Task: estimate the HSE result for neutral antisite strontium on the platinum sublattice (4-fold site) in Sr₂Pt₄Si₃ [C2] (supercell of 36 atoms) (remark: doubtful: the cells may differ in a second way, such as a distortion that only some of them made, so their differences needn't come from the stated change).
Answer: DOS near E_F (about ±0.4 eV) 0.359 states/eV per atom

Q: What does vdW-DF3-opt2 give for Mo₂NiAl₅ [P4/mmm]?
A: The DOS near E_F (about ±0.4 eV) is 0.661 states/eV per atom.

Q: What does TM give for a neutral vacant tellurium site in Pd₂NiTe₆ [P3̄1m] (supercell of 27 atoms)?
A: The DOS near E_F (about ±0.4 eV) is 0.528 states/eV per atom.

Task: estimate the HSEsol result for neutral antisite scandium on the platinum sublattice (site 1 of 2) in MgScPt₄Si₂ [Amm2] (supercell of 24 atoms).
Answer: DOS near E_F (about ±0.4 eV) 0.294 states/eV per atom

Task: estimate the SOGGA result for VNi2Te3 [P21/m].
Answer: DOS near E_F (about ±0.4 eV) 0.651 states/eV per atom

Task: estimate the r²SCAN+SOC result for CaAu₅Ga₂ [Immm].
Answer: DOS near E_F (about ±0.4 eV) 0.367 states/eV per atom

Q: What does GGA-PBEsol give for Co substituting for Ni in L10 NiPt [P4/mmm] (1 in 16)?
A: The DOS near E_F (about ±0.4 eV) is 1.471 states/eV per atom, the spin polarization near the Fermi level is -35.00 %, the total spin moment m_s of the cell is 17.35 μ_B and the maximum site-projected spin moment is 1.975 μ_B.

Q: What does OFR2 give for MnPdNiGa [I4̄m2]?
A: The DOS near E_F (about ±0.4 eV) is 0.452 states/eV per atom, the spin polarization near the Fermi level is -10.07 % and the maximum site-projected spin moment is 3.676 μ_B.

Q: What does rev-vdW-DF2 give for neutral antisite copper on the nickel sublattice (next to 4 Co and 8 Ni) in CoNi₆Cu [P4/mmm] (supercell of 32 atoms)?
A: The DOS near E_F (about ±0.4 eV) is 1.293 states/eV per atom, the spin polarization near the Fermi level is -58.87 %, the total spin moment m_s of the cell is 19.27 μ_B and the maximum site-projected spin moment is 1.687 μ_B.

Q: What does r²SCAN give for CrPdAs [Pnma]?
A: The DOS near E_F (about ±0.4 eV) is 0.307 states/eV per atom, the spin polarization near the Fermi level is 34.22 % and the maximum site-projected spin moment is 3.423 μ_B.

Task: estimate the r²SCAN result for a manganese atom occupying a gold lattice site (next to 9 Au and 3 Sn) in ζ′-Au₅Sn (on 1 of 20 sublattice sites) (remark: doubtful).
Answer: DOS near E_F (about ±0.4 eV) 0.265 states/eV per atom and total spin moment m_s of the cell 4.864 μ_B

Q: What does GGA-PBEsol give for a zirconium atom occupying a magnesium lattice site (11-fold site) in beta′-Mg₉Si₅ (on 1 of 18 sublattice sites)?
A: The DOS near E_F (about ±0.4 eV) is 0.264 states/eV per atom.

Q: What does rMS-RPBEl give for a neutral arsenic self-interstitial in Sc₃CAs [Cmcm] (supercell of 30 atoms)?
A: The DOS near E_F (about ±0.4 eV) is 0.616 states/eV per atom.

Q: What does optB88-vdW give for a platinum atom occupying a cobalt lattice site in SrCo₂Al₉ [P6/mmm] (on 1 of 4 sublattice sites)?
A: The DOS near E_F (about ±0.4 eV) is 0.220 states/eV per atom.

Q: What does r²SCAN give for a silver atom occupying a titanium lattice site in delta′-dititanium nitride [I4₁/amd] (on 1 of 20 sublattice sites)?
A: The DOS near E_F (about ±0.4 eV) is 0.512 states/eV per atom.

Task: estimate the r²SCAN+rVV10 result for Cr3Si-type Nb₃Si.
Answer: DOS near E_F (about ±0.4 eV) 1.024 states/eV per atom

Task: estimate the GGA-PBEsol result for a cadmium atom occupying an indium lattice site (next to 12 In) in ordered In₀.₈₇₅Al₀.₁₂₅ [Fm3̄m] (on 1 of 28 sublattice sites) (remark: doubtful).
Answer: DOS near E_F (about ±0.4 eV) 0.559 states/eV per atom

Q: What does optB86b-vdW give for a tin atom occupying an aluminum lattice site (2-fold site) in BaMn₂Al₉ [P6/mmm] (doped with 11.1% tin)?
A: The DOS near E_F (about ±0.4 eV) is 0.498 states/eV per atom, the spin polarization near the Fermi level is -30.62 %, the total spin moment m_s of the cell is 2.234 μ_B and the maximum site-projected spin moment is 1.128 μ_B.

Q: What does GGA-PBEsol give for Zr2Rh25 [I4/mmm] (middle pair)?
A: The DOS near E_F (about ±0.4 eV) is 1.279 states/eV per atom.

Task: estimate the HSEsol result for neutral antisite bromine on the chlorine sublattice in a sheet of AgBrCl (supercell of 36 atoms) (remark: doubtful: the run may have ended in a false, metastable or unconverged electronic or spin state).
Answer: DOS near E_F (about ±0.4 eV) 0.696 states/eV per atom

Q: What does r²SCAN+rVV10 give for neutral antisite cobalt on the gallium sublattice (12-fold site) in Zr₃Co₂Ga₄ [P6̄] (supercell of 27 atoms) (remark: doubtful: the cells may be in different spin or electronic states, so their differences needn't come from the stated change)?
A: The DOS near E_F (about ±0.4 eV) is 0.473 states/eV per atom.

Task: estimate the r²SCAN result for ZrSb [Cmcm].
Answer: DOS near E_F (about ±0.4 eV) 0.571 states/eV per atom

Task: estimate the GGA-PBEsol result for TaMo₃C₄ [Pm3̄m].
Answer: DOS near E_F (about ±0.4 eV) 0.535 states/eV per atom

Q: What does GGA-PBEsol give for Ni12AgSn3 [P4/mmm]?
A: The DOS near E_F (about ±0.4 eV) is 1.101 states/eV per atom, the spin polarization near the Fermi level is -20.20 %, the Hill-averaged shear modulus G_H is 77.06 GPa, the polycrystalline Young's modulus (Hill) is 203.6 GPa, the C11 is 254.1 GPa and the C12 is 158.6 GPa.